## La2YScO6 [P-6m2]
GGA-PBEsol results
highest zone-centre vibration of the computed cell: 640.6 cm⁻¹
energy of mixing from LaScO3 and LaYO3 in the P-6m2 structure: 15.98 meV/atom
hole mass (harmonic mean over directions): 1.534 m_e
shear modulus (Hill average): 37.02 GPa
Young's modulus (Hill average): 99.91 GPa
elastic constant C11: 145.1 GPa